First-principles data

CrSb2F12 [P-1] / HSE06 hybrid DFT / calculated band gap 2.67 eV
C5H4NI [Fdd2] / HSE06 hybrid DFT / calculated band gap 4.61 eV
Ca2PdCl8 (calcium palladium chloride) [C2/m] / HSE06 hybrid DFT / calculated band gap 2.04 eV
Tl2Sr2NpO6 (thallium strontium neptunium oxide) [C2/m] / HSE06 hybrid DFT / calculated band gap 3.27 eV
CsLiZn2Cl6 [C2/c] / r2SCAN+rVV10 / calculated band gap 4.69 eV
La2Ni2SbP [P-6m2] / HSE06 hybrid DFT / calculated band gap 0.00 eV
BaNiAl4 [Pmma] / r2SCAN meta-GGA / calculated band gap 0.00 eV
CsCl-type neptunium monotelluride / HSE06 hybrid DFT / calculated band gap 0.00 eV
Co2Fe3Cr(PO4)6 [R3] / HSE06 hybrid DFT / calculated band gap 0.86 eV
MgHgO2 (magnesium mercury oxide) [R-3m] / GW (G₀W₀@r2SCAN) / calculated band gap 3.59 eV
Mn-Rh-Ir compound MnRh5Ir2 [I4/mmm] / HSE06 hybrid DFT / calculated band gap 0.00 eV
Ca2BiHfO6 (calcium bismuth hafnium oxide) [R3] / HSE06 hybrid DFT / calculated band gap 1.11 eV